Relaxed structures from a DFT study of interstitial Be at the 30° Shockley partial in Si (Fd-3m)

They can include metastable forms and reference structures, such as a clean host or a free molecule. Learned potentials proposed many of the starting structures, and made any amorphous part.

The defect in the dipole's cell (BeSi576, charge +2), relaxed in r2SCAN:
577
Lattice="20.5541 -18.8822 0.9265 19.5229 18.8822 -0.7957 0 0 15.3992" pbc="T T T"
Si 11.99 9.02 -0.324
Si 27.568 9.824 -0.263
Si 16.502 5.884 -0.153
Si 25.382 6.671 -0.176
Si 25.364 9.019 -0.184
Si 14.235 9.785 -0.207
Si 14.272 12.152 -0.206
Si 16.551 3.529 -0.086
Si 23.226 3.53 -0.073
Si 23.173 5.882 -0.125
Si 18.727 6.664 -0.124
Si 18.71 9.02 -0.14
Si 20.933 9.802 -0.135
Si 20.944 12.159 -0.106
Si 16.506 12.944 -0.113
Si 23.162 12.947 -0.131
Si 16.56 15.308 -0.08
Si 23.194 15.303 -0.065
Si 21.019 2.74 -0.048
Si 18.806 16.106 -0.014
Si 12.379 -0.411 0.14
Si 18.915 -0.397 0.081
Si 14.552 0.388 0.067
Si 21.119 0.387 0.06
Si 25.75 -2.745 0.245
Si 12.422 -2.778 0.266
Si 28.08 -6.664 0.399
Si 10.288 -6.033 0.436
Si 10.284 -3.725 0.436
Si 30.294 -3.452 0.426
Si 30.321 -5.847 0.492
Si 8.049 -6.726 0.556
Si 5.878 -2.774 0.671
Si 32.583 -2.764 0.804
Si 5.952 -0.393 0.85
Si 3.788 0.41 0.943
Si 39.553 -0.41 1.076
Si 37.357 0.389 1.108
Si 4.066 2.764 1.164
Si 6.334 3.528 1.244
Si 32.829 -0.392 1.309
Si 6.375 5.892 1.319
Si 33.096 3.642 1.404
Si 33.131 5.979 1.476
Si 8.625 6.641 1.518
Si 28.7 6.718 1.611
Si 28.689 9.057 1.633
Si 10.872 9.817 1.577
Si 9.185 -0.625 1.717
Si 10.949 2.692 1.68
Si 30.905 2.875 1.652
Si 13.136 5.875 1.679
Si 26.505 5.898 1.738
Si 15.362 9.021 1.736
Si 13.174 3.512 1.761
Si 26.546 3.546 1.787
Si 19.844 5.879 1.81
Si 15.368 6.659 1.757
Si 22.06 6.662 1.8
Si 22.04 9.015 1.787
Si 17.592 9.802 1.783
Si 24.255 9.798 1.75
Si 24.256 12.146 1.775
Si 17.616 12.162 1.812
Si 19.844 12.947 1.829
Si 28.83 -0.375 1.933
Si 24.479 0.393 1.938
Si 17.68 2.742 1.862
Si 24.349 2.745 1.852
Si 19.897 3.525 1.867
Si 19.891 15.303 1.9
Si 22.115 16.106 1.883
Si 15.597 -0.399 2.041
Si 22.273 -0.4 1.977
Si 11.246 0.367 2.037
Si 17.802 0.391 2.003
Si 17.968 -16.116 2.094
Si 20.196 -15.319 2.081
Si 20.177 -3.534 2.112
Si 15.725 -2.753 2.128
Si 22.394 -2.752 2.116
Si 20.241 -12.959 2.151
Si 22.472 -12.178 2.168
Si 15.826 -12.146 2.203
Si 15.824 -9.797 2.23
Si 22.486 -9.818 2.196
Si 18.041 -9.02 2.193
Si 24.719 -9.041 2.243
Si 18.016 -6.668 2.179
Si 24.704 -6.679 2.22
Si 13.571 -5.903 2.243
Si 20.233 -5.887 2.169
Si 13.527 -3.55 2.192
Si 26.885 -3.531 2.212
Si 11.386 -9.06 2.35
Si 26.936 -5.892 2.296
Si 9.169 -2.884 2.328
Si 29.105 -2.7 2.28
Si 30.894 0.615 2.277
Si 29.193 -9.86 2.4
Si 11.375 -6.722 2.372
Si 31.426 -6.683 2.459
Si 6.944 -5.957 2.5
Si 6.961 -3.619 2.546
Si 33.708 -6.045 2.672
Si 33.697 -3.693 2.685
Si 7.256 0.365 2.698
Si 36.028 -2.813 2.812
Si 2.719 -0.408 2.861
Si 0.53 0.404 2.914
Be 34.055 -1.533 3.142
Si 36.274 -0.383 3.056
Si 34.14 0.615 3.154
Si 7.478 2.705 3.152
Si 34.205 2.963 3.326
Si 32.024 6.728 3.428
Si 9.748 3.43 3.537
Si 29.789 3.715 3.546
Si 9.751 5.821 3.477
Si 29.788 6.026 3.547
Si 11.991 9.02 3.534
Si 11.988 6.64 3.578
Si 27.582 9.811 3.586
Si 14.318 2.735 3.728
Si 27.65 2.772 3.714
Si 16.496 5.88 3.7
Si 23.183 5.882 3.722
Si 18.722 6.662 3.727
Si 25.393 6.675 3.671
Si 18.71 9.019 3.711
Si 25.369 9.024 3.665
Si 14.235 9.786 3.656
Si 20.933 9.804 3.715
Si 14.272 12.151 3.707
Si 20.95 12.161 3.743
Si 16.504 12.945 3.739
Si 23.171 12.949 3.716
Si 27.701 0.405 3.837
Si 21.026 2.742 3.8
Si 16.544 3.522 3.766
Si 23.234 3.529 3.775
Si 16.551 15.308 3.844
Si 23.216 15.306 3.779
Si 18.793 16.109 3.834
Si 18.956 -0.395 3.919
Si 25.527 -0.398 3.911
Si 14.439 0.385 3.949
Si 21.161 0.389 3.898
Si 21.28 -16.112 3.999
Si 16.93 -15.278 4.048
Si 23.523 -15.319 4.023
Si 19.056 -2.748 4.027
Si 12.226 -0.429 4.047
Si 23.577 -12.96 4.096
Si 16.929 -12.923 4.114
Si 19.151 -12.157 4.087
Si 19.15 -9.802 4.115
Si 21.374 -9.028 4.118
Si 21.35 -6.672 4.103
Si 16.903 -5.888 4.106
Si 23.576 -5.896 4.13
Si 16.848 -3.537 4.052
Si 23.521 -3.541 4.064
Si 12.415 -2.774 4.123
Si 25.741 -2.745 4.103
Si 25.82 -12.187 4.161
Si 12.508 -9.824 4.247
Si 25.842 -9.819 4.182
Si 14.714 -9.023 4.166
Si 14.693 -6.674 4.157
Si 28.086 -6.66 4.248
Si 28.084 -9.042 4.298
Si 10.244 -5.912 4.294
Si 30.33 -5.847 4.349
Si 10.224 -3.552 4.3
Si 30.312 -3.454 4.257
Si 8.047 -6.725 4.408
Si 5.918 -2.792 4.513
Si 6.132 -0.431 4.636
Si 32.612 -2.756 4.651
Si 3.925 0.392 4.746
Si 30.928 0.606 4.712
Si 33.01 -0.366 5.042
Si 39.494 -0.407 4.953
Si 4.085 2.756 5.004
Si 37.299 0.405 5.052
Si 6.348 3.519 5.077
Si 6.385 5.887 5.16
Si 33.112 3.654 5.303
Si 33.137 5.988 5.338
Si 30.928 2.862 5.38
Si 8.631 6.643 5.363
Si 10.873 9.836 5.428
Si 10.922 2.679 5.545
Si 13.127 5.864 5.534
Si 28.696 6.723 5.509
Si 28.689 9.06 5.506
Si 13.158 3.497 5.616
Si 26.54 3.549 5.64
Si 26.499 5.901 5.594
Si 15.363 6.651 5.611
Si 22.062 6.662 5.646
Si 15.361 9.012 5.591
Si 22.04 9.014 5.636
Si 17.591 9.801 5.631
Si 24.254 9.796 5.6
Si 24.251 12.144 5.63
Si 28.982 -0.365 5.695
Si 17.685 2.744 5.708
Si 24.343 2.746 5.709
Si 19.9 3.526 5.714
Si 19.846 5.88 5.657
Si 17.618 12.162 5.663
Si 19.846 12.949 5.675
Si 19.893 15.307 5.745
Si 22.122 16.108 5.721
Si 15.632 -0.4 5.846
Si 17.828 0.392 5.824
Si 24.445 0.393 5.832
Si 20.191 -15.314 5.939
Si 22.249 -0.401 5.854
Si 17.959 -16.104 5.969
Si 20.238 -12.955 6.007
Si 22.47 -12.171 6.022
Si 22.487 -9.812 6.048
Si 18.042 -9.018 6.046
Si 18.014 -6.667 6.034
Si 20.232 -5.888 6.022
Si 13.533 -3.554 6.041
Si 20.174 -3.534 5.965
Si 15.731 -2.753 5.97
Si 22.391 -2.753 5.97
Si 11.088 0.347 5.987
Si 15.832 -12.142 6.058
Si 15.825 -9.794 6.083
Si 24.722 -9.034 6.095
Si 24.712 -6.671 6.07
Si 13.576 -5.905 6.086
Si 26.948 -5.882 6.146
Si 26.915 -3.516 6.058
Si 29.155 -2.694 6.132
Si 29.199 -9.855 6.25
Si 11.387 -9.062 6.177
Si 11.379 -6.726 6.173
Si 31.44 -6.661 6.318
Si 9.142 -2.873 6.306
Si 6.937 -5.96 6.355
Si 6.942 -3.623 6.425
Si 33.683 -5.899 6.521
Si 33.75 -3.524 6.609
Si 36.004 -2.759 6.695
Si 2.775 -0.405 6.654
Si 0.582 0.403 6.724
Si 7.089 0.394 6.651
Si 9.14 -0.621 6.961
Si 36.17 -0.401 6.961
Si 7.448 2.723 7.022
Si 33.976 0.43 7.075
Si 34.17 2.797 7.182
Si 9.745 5.828 7.33
Si 32.024 6.733 7.287
Si 9.733 3.44 7.392
Si 29.847 3.546 7.388
Si 29.831 5.909 7.388
Si 11.983 6.646 7.427
Si 11.992 9.026 7.38
Si 27.567 9.825 7.436
Si 16.502 5.884 7.55
Si 25.382 6.671 7.524
Si 25.363 9.02 7.515
Si 14.23 9.808 7.494
Si 14.26 12.179 7.52
Si 27.849 0.422 7.636
Si 14.331 2.735 7.574
Si 27.657 2.767 7.557
Si 16.551 3.528 7.615
Si 23.226 3.531 7.627
Si 23.173 5.882 7.574
Si 18.726 6.665 7.575
Si 18.71 9.022 7.561
Si 20.933 9.804 7.565
Si 20.943 12.161 7.595
Si 16.503 12.948 7.585
Si 23.161 12.948 7.568
Si 23.192 15.304 7.633
Si 25.636 -0.396 7.729
Si 21.019 2.741 7.652
Si 16.57 15.305 7.669
Si 18.807 16.108 7.685
Si 21.293 -16.112 7.844
Si 12.379 -0.411 7.84
Si 18.915 -0.397 7.78
Si 14.551 0.388 7.767
Si 21.12 0.387 7.759
Si 16.87 -15.304 7.912
Si 23.533 -15.322 7.863
Si 23.583 -12.963 7.941
Si 19.137 -12.167 7.941
Si 16.84 -3.534 7.904
Si 23.532 -3.536 7.91
Si 19.049 -2.75 7.878
Si 25.759 -2.745 7.948
Si 16.914 -12.947 7.97
Si 25.825 -12.194 8.005
Si 19.148 -9.81 7.966
Si 25.844 -9.825 8.03
Si 14.708 -9.026 8.019
Si 21.372 -9.029 7.97
Si 14.683 -6.677 8.01
Si 21.355 -6.672 7.952
Si 16.894 -5.888 7.958
Si 23.582 -5.893 7.979
Si 12.421 -2.778 7.966
Si 12.493 -9.805 8.101
Si 28.082 -9.044 8.147
Si 28.084 -6.664 8.101
Si 10.288 -6.033 8.137
Si 10.282 -3.725 8.137
Si 30.325 -3.45 8.14
Si 30.318 -5.841 8.203
Si 8.049 -6.726 8.256
Si 5.876 -2.773 8.369
Si 32.59 -2.713 8.524
Si 5.949 -0.393 8.547
Si 3.784 0.41 8.64
Si 39.559 -0.408 8.773
Si 37.375 0.406 8.839
Si 4.065 2.764 8.864
Si 6.333 3.529 8.943
Si 32.813 -0.376 8.994
Si 6.376 5.893 9.018
Si 33.113 3.614 9.145
Si 33.137 5.954 9.185
Si 8.626 6.645 9.217
Si 28.699 6.719 9.31
Si 28.689 9.057 9.332
Si 10.873 9.835 9.276
Si 9.183 -0.624 9.416
Si 10.949 2.693 9.379
Si 30.906 2.877 9.357
Si 13.136 5.877 9.378
Si 26.505 5.898 9.437
Si 15.358 9.03 9.433
Si 24.255 9.799 9.45
Si 13.173 3.514 9.461
Si 26.546 3.545 9.488
Si 19.844 5.881 9.51
Si 15.366 6.666 9.456
Si 22.061 6.663 9.5
Si 22.04 9.016 9.487
Si 17.591 9.805 9.482
Si 24.255 12.147 9.475
Si 17.612 12.163 9.511
Si 19.84 12.95 9.528
Si 28.828 -0.377 9.643
Si 24.478 0.392 9.636
Si 17.681 2.742 9.562
Si 24.349 2.745 9.551
Si 19.897 3.526 9.567
Si 19.893 15.307 9.601
Si 22.116 16.107 9.583
Si 15.597 -0.399 9.741
Si 22.273 -0.4 9.674
Si 11.244 0.367 9.736
Si 17.803 0.39 9.703
Si 17.971 -16.108 9.805
Si 20.196 -15.313 9.783
Si 20.178 -3.534 9.811
Si 15.725 -2.753 9.828
Si 22.396 -2.752 9.814
Si 20.243 -12.957 9.854
Si 22.473 -12.176 9.868
Si 15.824 -12.15 9.91
Si 15.824 -9.801 9.932
Si 22.487 -9.817 9.897
Si 18.04 -9.021 9.894
Si 24.719 -9.04 9.943
Si 18.016 -6.669 9.88
Si 24.706 -6.679 9.92
Si 13.571 -5.903 9.944
Si 20.234 -5.888 9.869
Si 13.527 -3.55 9.892
Si 26.899 -3.529 9.914
Si 26.937 -5.892 9.998
Si 9.167 -2.883 10.027
Si 29.121 -2.704 9.993
Si 30.884 0.619 9.968
Si 29.199 -9.855 10.1
Si 11.386 -9.059 10.054
Si 11.375 -6.722 10.073
Si 31.448 -6.665 10.159
Si 6.943 -5.957 10.2
Si 6.958 -3.618 10.246
Si 33.695 -5.908 10.36
Si 33.747 -3.544 10.428
Si 7.252 0.365 10.397
Si 36.012 -2.772 10.515
Si 2.72 -0.407 10.561
Si 0.533 0.402 10.615
Si 36.288 -0.419 10.744
Si 34.127 0.387 10.844
Si 7.476 2.705 10.851
Si 34.202 2.768 11.016
Si 32.028 6.719 11.129
Si 9.747 3.43 11.236
Si 29.788 3.722 11.245
Si 9.752 5.822 11.176
Si 29.788 6.029 11.246
Si 11.992 9.025 11.228
Si 11.987 6.644 11.276
Si 14.229 9.808 11.347
Si 27.582 9.81 11.285
Si 14.318 2.735 11.427
Si 27.651 2.771 11.413
Si 16.496 5.881 11.396
Si 23.183 5.882 11.422
Si 18.721 6.664 11.427
Si 25.393 6.675 11.37
Si 18.708 9.021 11.409
Si 25.369 9.024 11.364
Si 20.932 9.805 11.415
Si 14.255 12.178 11.368
Si 20.948 12.162 11.441
Si 16.497 12.948 11.437
Si 23.169 12.949 11.416
Si 27.69 0.405 11.536
Si 21.027 2.742 11.5
Si 16.544 3.524 11.465
Si 23.234 3.528 11.474
Si 16.557 15.306 11.504
Si 23.214 15.307 11.481
Si 18.792 16.106 11.537
Si 18.957 -0.396 11.618
Si 25.52 -0.399 11.61
Si 14.439 0.385 11.648
Si 21.162 0.389 11.597
Si 21.28 -16.113 11.699
Si 16.884 -15.307 11.75
Si 23.521 -15.32 11.723
Si 19.057 -2.749 11.725
Si 12.225 -0.428 11.746
Si 16.921 -12.951 11.815
Si 23.577 -12.961 11.796
Si 19.14 -12.167 11.787
Si 19.146 -9.811 11.815
Si 21.37 -9.031 11.818
Si 21.349 -6.675 11.803
Si 16.904 -5.889 11.805
Si 23.575 -5.898 11.829
Si 16.849 -3.537 11.751
Si 23.521 -3.542 11.762
Si 12.414 -2.774 11.823
Si 25.74 -2.745 11.799
Si 25.819 -12.188 11.86
Si 12.51 -9.831 11.947
Si 25.842 -9.822 11.881
Si 14.714 -9.025 11.867
Si 14.694 -6.676 11.857
Si 28.087 -6.665 11.948
Si 28.082 -9.044 11.997
Si 10.243 -5.911 11.993
Si 30.325 -5.846 12.042
Si 10.223 -3.551 12
Si 30.337 -3.458 11.977
Si 8.046 -6.725 12.107
Si 5.917 -2.793 12.215
Si 32.617 -2.734 12.344
Si 6.13 -0.431 12.338
Si 3.923 0.392 12.448
Si 30.929 0.615 12.423
Si 32.973 -0.408 12.739
Si 39.498 -0.409 12.658
Si 37.309 0.403 12.717
Si 4.084 2.755 12.703
Si 6.347 3.518 12.777
Si 6.385 5.886 12.859
Si 33.13 3.614 12.958
Si 33.143 5.953 13.029
Si 30.93 2.867 13.074
Si 8.631 6.642 13.062
Si 10.872 9.833 13.125
Si 10.921 2.679 13.244
Si 13.127 5.865 13.231
Si 28.696 6.723 13.208
Si 28.688 9.06 13.206
Si 13.158 3.497 13.315
Si 26.539 3.55 13.337
Si 26.499 5.901 13.294
Si 15.362 6.652 13.306
Si 22.063 6.662 13.345
Si 15.36 9.015 13.277
Si 22.039 9.014 13.334
Si 17.59 9.801 13.333
Si 24.254 9.796 13.299
Si 24.252 12.144 13.329
Si 28.98 -0.354 13.387
Si 17.685 2.744 13.407
Si 24.344 2.746 13.409
Si 19.901 3.526 13.413
Si 19.846 5.88 13.356
Si 17.616 12.162 13.354
Si 19.845 12.948 13.375
Si 19.894 15.305 13.441
Si 22.122 16.107 13.426
Si 15.632 -0.4 13.545
Si 17.829 0.392 13.523
Si 24.443 0.393 13.532
Si 20.187 -15.314 13.637
Si 22.247 -0.401 13.555
Si 17.959 -16.111 13.656
Si 20.238 -12.957 13.705
Si 22.468 -12.172 13.721
Si 22.486 -9.813 13.747
Si 18.04 -9.022 13.744
Si 18.014 -6.67 13.733
Si 20.231 -5.89 13.721
Si 13.533 -3.553 13.74
Si 20.173 -3.536 13.664
Si 15.731 -2.753 13.668
Si 22.389 -2.753 13.668
Si 11.089 0.347 13.687
Si 15.828 -12.15 13.752
Si 15.825 -9.801 13.782
Si 24.72 -9.035 13.794
Si 24.711 -6.672 13.769
Si 13.576 -5.905 13.785
Si 26.946 -5.882 13.841
Si 26.907 -3.515 13.758
Si 29.14 -2.687 13.813
Si 29.199 -9.858 13.947
Si 11.386 -9.062 13.873
Si 11.379 -6.726 13.872
Si 31.44 -6.666 14.006
Si 9.142 -2.873 14.006
Si 6.937 -5.96 14.055
Si 6.943 -3.623 14.125
Si 33.684 -5.911 14.212
Si 33.74 -3.541 14.273
Si 35.993 -2.766 14.351
Si 2.776 -0.406 14.361
Si 0.582 0.401 14.424
Si 7.09 0.393 14.351
Si 36.163 -0.409 14.621
Si 9.14 -0.621 14.661
Si 7.448 2.723 14.721
Si 33.966 0.411 14.75
Si 34.162 2.78 14.867
Si 9.744 5.826 15.029
Si 32.025 6.73 14.966
Si 9.732 3.438 15.092
Si 29.847 3.546 15.077
Si 29.831 5.909 15.089
Si 11.983 6.641 15.126
Si 27.846 0.425 15.325
Si 14.331 2.735 15.273
Si 27.657 2.77 15.255
Si 25.634 -0.395 15.43
Si 21.292 -16.114 15.54
Si 16.864 -15.315 15.599
Si 23.533 -15.323 15.563
Si 23.582 -12.963 15.639
Si 19.134 -12.171 15.637
Si 16.84 -3.535 15.604
Si 23.526 -3.536 15.61
Si 19.048 -2.75 15.577
Si 16.912 -12.955 15.665
Si 25.825 -12.194 15.704
Si 19.146 -9.813 15.665
Si 25.843 -9.825 15.728
Si 14.708 -9.027 15.715
Si 21.371 -9.031 15.669
Si 14.683 -6.678 15.709
Si 21.353 -6.674 15.652
Si 16.894 -5.888 15.656
Si 23.58 -5.893 15.678
Si 12.493 -9.807 15.794
Si 28.083 -9.046 15.844
